Simulation summary

1. Cd2Al [P-62m, No. 189]: GGA-PBEsol (remark: without LO-TO splitting) highest-frequency Γ mode without LO–TO splitting 204 1/cm
2. Co3Al2Ge2 [Immm, No. 71], biaxially strained by +1% in the (100) plane, cell otherwise fixed: r²SCAN (remark: without LO-TO splitting) highest-frequency Γ mode without LO–TO splitting 372 1/cm
3. LaGeN2F [Cmcm, No. 63], under uniaxial strain of -0.8% in the [100] direction: PET-OMat-S (machine-learned potential) (remark: without LO-TO splitting) highest-frequency Γ mode without LO–TO splitting 924 1/cm
4. BiSb3STe5 [Pm], +2.4% uniaxial strain along [001], other dimensions held: SevenNet-0+D3(BJ) (machine-learned potential) (remark: without LO-TO splitting) highest-frequency Γ mode without LO–TO splitting 170 1/cm